Sc2YN3 (space group I4/mmm); GGA-PBEsol; minimum optical phonon frequency ω_min at the Γ point (imaginary modes negative): 65.25 1/cm
Fe4 Mn1 V1 (space group P-6m2); WC (remark: doubtful: it includes the strain energy of another functional's geometry); formation enthalpy: 0.03 eV atom⁻¹